Calculated properties

At the G0W0@ωB97X-D3(BJ)//ωB97X-D3(BJ) level, gaseous PO2(OH) (name: hydroxodioxophosphorus) (remark: not checked against measurements) shows a binding energy of occupied level 9 (counted from the highest, with levels of like energy grouped) of 21.7 eV, a binding energy of occupied level 10 (counted from the highest, with levels of like energy grouped) of 31.3 eV, a binding energy of occupied level 11 (counted from the highest, with levels of like energy grouped) of 32.3 eV and a binding energy of occupied level 12 (counted from the highest, with levels of like energy grouped) of 35.0 eV.